We ran r²SCAN+SOC on BaCa4Te3Se2 (Cm) (remark: doubtful: it includes the strain energy of another functional's geometry) and found that its mixing enthalpy with respect to C2/m BaCa<sub>4</sub>Te<sub>5</sub> and C2/m BaCa<sub>4</sub>Se<sub>5</sub> is 17.86 meV atom⁻¹.